[r²SCAN] Ge₁₅RuTe₈Se₈ (103) surface (P1, No. 1) (remark: may be polar): surface energy γ = 0.24 J/m^2
[r²SCAN] CuMn₂F₉ (P-3m1, No. 164): ΔHf = -2.49 eV per atom
[the RPA on the bulk modulus (on r2SCAN's orbitals)] YCo₂Si₂ (I4/mmm, No. 139): RPA bulk modulus = 152 GPa
[r²SCAN] MgZr₄N₅ (201) surface (C2/m, No. 12): surface energy γ = 1.63 J/m^2
[r²SCAN] Sc₅Si₂Bi₂ (Cmce, No. 64): ΔHf = -0.85 eV per atom
[the study of doping limits (r2SCAN, against HSE06's band edges)] BaC4O4 (I4/mcm): n-type doping limit below the conduction band minimum = 1.78 eV
[the study of doping limits (r2SCAN, against HSE06's band edges)] Sc₆TeO₁₂ (R-3, No. 148): p-type Fermi-level pinning energy above the valence-band maximum = 1.55 eV, n-type doping limit below the conduction band minimum = 1.67 eV
[r²SCAN] YPd₄Si₂ (P4₂/mnm, No. 136): volume = 16.2 Å3/atom
[the study of a defect (r2SCAN, against HSE06's band edges)] Lu2Ge2O7 (C2/m), O vacancy: O vacancy formation energy under O-poor conditions with the Fermi level at mid-gap = 0.37 eV
[r2SCAN+rVV10] La₅Ge₂C₂ (101) surface (Pnma, No. 62): surface energy γ = 1.03 J/m^2
[r²SCAN] B2 FeCo (110) surface: energy of oxygen adsorption with the regularized-restored SCAN (r²SCAN) functional = -0.87 eV, energy of carbon adsorption with the regularized-restored SCAN (r²SCAN) functional = 1.95 eV, carbon adsorption energy minus oxygen adsorption energy with the r2SCAN meta-GGA functional = 2.82 eV
[r2SCAN+rVV10] PbBi₄S₇ (Cm, No. 8): volume = 25.9 Å3/atom